## BaSrNb4O12 [P4/mmm], holes
r2SCAN + SOC results
highest power factor over relaxation time (300 K): 37 ×10¹⁰ W/(m K² s)
highest power factor over relaxation time (600 K): 60 ×10¹⁰ W/(m K² s)
highest power factor over relaxation time (900 K): 67 ×10¹⁰ W/(m K² s)

## As<sub>2</sub>Se<sub>2</sub>S [R-3m]
HSE06 + SOC results
undoped Seebeck coefficient (a, 600 K): -299 μV/K
undoped Seebeck coefficient (a, 900 K): -183 μV/K
undoped Seebeck coefficient (c, 600 K): 330 μV/K
undoped Seebeck coefficient (c, 900 K): 248 μV/K